Computed values

With PET-OMAD-S (machine-learned potential), we obtain for orthorhombic ordered In0.5Al0.5P0.5As0.5 [#25] (+1% uniaxial strain along [001], other dimensions held) an energy relative to the unstrained cell of 0.692 meV/atom and a uniaxial stress, positive in tension of 0.926 GPa.
With rVV10, we obtain for hexagonal Ga2NP [#187] a volume of 19 Å³/atom.
Calculations on orthorhombic MgHg2STe2 [#44] with mBJ yield a computed band gap of 0.7 eV.
With PBEsol, we obtain for orthorhombic scandium orthotantalate [#65] a longest distance from Sc to its first shell of neighbours of 2.144 Å.